compound; symmetry; system; method; remark; result
Na2CO3; C2/m; holes; r2SCAN + spin-orbit coupling; -; "S at carrier concentration 1e+18 cm⁻³ and T = 900 K 814 μV/K; S at carrier concentration 1e+19 cm⁻³ and T = 900 K 616 μV/K; S at carrier concentration 1e+20 cm⁻³ and T = 900 K 418 μV/K; S at carrier concentration 1e+21 cm⁻³ and T = 900 K 222 μV/K"
Sr2Zn2As3; C2/m; holes; HSE06 + spin-orbit coupling; -; "S at carrier concentration 1e+18 cm⁻³ and T = 900 K 143 μV/K; S at carrier concentration 1e+19 cm⁻³ and T = 900 K 362 μV/K; S at carrier concentration 1e+20 cm⁻³ and T = 900 K 190 μV/K; S at carrier concentration 1e+21 cm⁻³ and T = 900 K 33 μV/K"
Cu2HfSeS2; C2/m, No. 12; electrons; r2SCAN + spin-orbit coupling; The undoped crystal's own electrons and holes change the coefficient by 10 μV/K or more up to 10¹⁸ per cm³ at 900 K, and the second set's often at heavier doping and lower temperature too. Those values hang on the gap, and on giving electrons and holes the same relaxation time. r2SCAN usually makes a gap too narrow. HSE06 gives these bands a gap of 1.48 eV; "S at carrier concentration 1e+18 cm⁻³ and T = 900 K -448 μV/K; S at carrier concentration 1e+19 cm⁻³ and T = 900 K -446 μV/K; S at carrier concentration 1e+20 cm⁻³ and T = 900 K -254 μV/K; S at carrier concentration 1e+21 cm⁻³ and T = 900 K -71 μV/K"
AgInTe2; I-42d; electrons; r2SCAN + spin-orbit coupling; The undoped crystal's own electrons and holes change the coefficient by 10 μV/K or more up to 10¹⁸ per cm³ at 900 K, and the second set's often at heavier doping and lower temperature too. Those values hang on the gap, and on giving electrons and holes the same relaxation time. r2SCAN usually makes a gap too narrow. HSE06 gives these bands a gap of 0.79 eV; "S at carrier concentration 1e+18 cm⁻³ and T = 900 K -213 μV/K; S at carrier concentration 1e+19 cm⁻³ and T = 900 K -149 μV/K; S at carrier concentration 1e+20 cm⁻³ and T = 900 K -88 μV/K"
La4Bi2O9; P1, No. 1; electrons; HSE06 + spin-orbit coupling; -; "S at carrier concentration 1e+18 cm⁻³ and T = 900 K -696 μV/K; S at carrier concentration 1e+19 cm⁻³ and T = 900 K -498 μV/K; S at carrier concentration 1e+20 cm⁻³ and T = 900 K -302 μV/K; S at carrier concentration 1e+21 cm⁻³ and T = 900 K -121 μV/K"
CdAs2; I4_122, No. 98; holes; HSE06 + spin-orbit coupling; -; "S at carrier concentration 1e+18 cm⁻³ and T = 900 K 580 μV/K; S at carrier concentration 1e+19 cm⁻³ and T = 900 K 482 μV/K; S at carrier concentration 1e+20 cm⁻³ and T = 900 K 288 μV/K; S at carrier concentration 1e+21 cm⁻³ and T = 900 K 112 μV/K"
LiSrAl3N4; P-1, No. 2; holes; HSE06 + spin-orbit coupling; -; "S at carrier concentration 1e+18 cm⁻³ and T = 900 K 706 μV/K; S at carrier concentration 1e+19 cm⁻³ and T = 900 K 508 μV/K; S at carrier concentration 1e+20 cm⁻³ and T = 900 K 311 μV/K; S at carrier concentration 1e+21 cm⁻³ and T = 900 K 130 μV/K"
YAgW2O8; C2/m, No. 12; holes; HSE06 + spin-orbit coupling; -; "S at carrier concentration 1e+18 cm⁻³ and T = 900 K 766 μV/K; S at carrier concentration 1e+19 cm⁻³ and T = 900 K 568 μV/K; S at carrier concentration 1e+20 cm⁻³ and T = 900 K 369 μV/K; S at carrier concentration 1e+21 cm⁻³ and T = 900 K 169 μV/K"